| Formula | Case | Theory | Remark | Average bond-vector distortion on doping, cation layer 7 counted from the P⁺ face [Å] |
|---|---|---|---|---|
| (0001)-cut slab of B4 (wurtzite, P63mc) AlN with 7 cationic layers and vacuum on both sides | 2×2 cell (33 Å²), OH⁻ on the +P face and H⁺ on the −P face, 3 each, 1 Y-for-Al substitution(s) in the outermost cation layer at the −P surface | r2SCAN+rVV10 | not checked against measurements; includes a lasting rearrangement of the host | 0.48 |